Computed values

PBEsol run on InGa2P2As (P3m1), S substituting for P (next to 4 Ga), 1 in 8 (remark: doubtful) finished: total spin magnetic moment of the cell = 0.215 μB, maximum site-projected spin moment = 0.018 μB